Calculated properties

Crystal & Space group & Case & Functional & Result \\
\hline
Ni$_2$LaP$_2$(102) slab & I4/mmm & no spin & r²SCAN & work function Φ 4.0 eV \\
Hf15Ti7IrNbO48 & Cmm2 & - & r2SCANh & net spin moment 0.0 μB/atom \\
Au$_2$Cu$_6$Pd$_4$Y(001) slab & Cm & - & r²SCAN & surface energy γ 1.5 J m⁻² \\
Mg2SnGe5Se12 & P312 & - & r²SCAN & formation energy per atom -0.5 eV/atom \\